The (0001) surface of WC-type HfS (P-6m2) was studied in r2SCAN+rVV10, where its work function equals 5.1 eV.
rhombohedral AlGa3Zn2O8 (R-3m, #166) was studied in r2SCAN meta-GGA, where its calculated energy gap equals 3.5 eV.
trigonal Nb2LiCO2 (P-3m1, #164) was studied in r2SCAN meta-GGA, where its shear modulus G equals 94 GPa and its Young modulus equals 237 GPa.
Within r2SCAN+rVV10, orthorhombic HfPbS3 (Pnma, #62) is found to have a magnetization M of 0.0 μ_B/atom.
Within r2SCAN meta-GGA, hexagonal Al3Ga4Zn3Ge3N13 (P6_3, #173) is found to have a formation energy from the elements of -0.7 eV atom⁻¹.
LiMgAu (F-43m) was studied in r2SCAN meta-GGA, where its shear modulus G equals 11 GPa and its Young modulus equals 31 GPa.
Li8Cd4InSn2SbTe16 (Pm) was studied in HSE06 hybrid DFT, where its calculated Eg (direct) equals 1.02 eV.
Within r2SCAN meta-GGA, the (100) surface of Sr2AlCrO5 (Ima2) (remark: perhaps lowered by a distortion) is found to have a surface energy γ of 1.3 J m-2.
Within r2SCAN meta-GGA, the (30-32) surface of hexagonal WNb2C3 (P-62m, #189) is found to have a work function of 3.8 eV.
Within r2SCAN meta-GGA, the (0001) surface of Hf4TlGaPbN2 (P3m1) (remark: on the Hf side of (0001), next to Hf) is found to have a r2SCAN energy of H2 fragments coadsorbed on neighboring sites of -2.31 eV.
cubic PtN2 (Pa-3, #205) was studied in TASK, where its excess of the minimum direct energy gap over Eg (DFT, TASK functional) equals 0.29 eV.
The (001) surface of monoclinic Os2Re2ZrY (C2/m, #12) was studied in r2SCAN meta-GGA, where its surface energy γ equals 2.3 J m-2.